r2SCAN+rVV10 predicts that a free-standing (111) film of 5 cation layers cut from polar orthorhombic (Pca21) ZrO2 (polar axis c, with 1 HCl taken up on each face per 46 Å² cell) (remark: not checked against measurements; includes the effect of the field from its faces' net charge; it may have no barrier to the lower form; only metastable) has a surface excess energy per unit area relative to the parent crystal and gaseous HCl at 0 K, averaged over both sides of 0.949 J m-2, an energy measured from the monoclinic (P21/c) bulk and a reservoir of free HCl at 0 K of 305.7 meV per cation, a reaction energy per HCl taken up by the bare film (negative if exothermic) of -1.829 eV and a ΔE above the lowest-energy configuration found for the same film of 31 meV per cation.

r2SCAN+rVV10 gives an isolated slab with 5 metal-atom layers built from bulk ferroelectric Pca21 Hf0.5Zr0.5O2 in the (111) orientation (spontaneous polarization along c, Hf/Zr/Hf/Zr plane sequence, top and bottom surfaces each with 4 HF added per 45 Å²) (remark: not checked against measurements; includes the effect of the field from its faces' net charge) a surface excess energy per unit area relative to the parent crystal and gaseous HF at 0 K, averaged over both sides of -0.795 J m-2, an energy measured from the monoclinic (P21/c) bulk and a reservoir of free HF at 0 K of -186.5 meV per cation and a reaction energy per HF taken up by the bare film (negative if exothermic) of -1.740 eV.